low-density a-InGaZnO4 (ρ = 5.53 g/cm³), In atom (neighbours O at 2.06, 2.09, 2.30, 2.35 and 2.38 Å; H at 1.92 Å; nearest metal Zn at 3.14 Å; 1.92 Å from the defect) at an O vacancy holding two H (charge +2; as one H on metal and a hydroxyl; the missing O was bonded to 2 In and 1 Zn; nearest metals In at 2.1 Å, In at 2.1 Å, Zn at 2.6 Å, Zn at 3.6 Å and Zn at 3.6 Å) / HSE06 on r2SCAN geometries (remark: such values missed their lab check, which had only other elements; a learned potential made the glass; the sign means little, as η is near 1) / quadrupole coupling constant C_Q of ¹¹⁵In 253 MHz / asymmetry ηQ of the quadrupole coupling tensor 0.97